compound; system; theory; remark; calculated gap of the thin slab with its surface states (with the products adsorbed) [eV]
clean AlAs(001) with a c(4×4)β surface reconstruction; reaction SiH4(g) → SiH3* + H* (dissociative adsorption) at the two atoms of one dimer (bare As and bare As), the dimer sits at the centre of its block, 1.28 nm² lateral cell; HSE06-D3(BJ)//r2SCAN+rVV10; "its k-points omit Γ, so the gap may be too wide; other bonds change too"; 1.29